Computed values

HfNbHS4 (#156) by r2SCAN+D4 → average volume per atom 18.5 Å³/atom
Sr4Al6O12Te sodalite by r²SCAN → average volume per atom 18.0 Å³/atom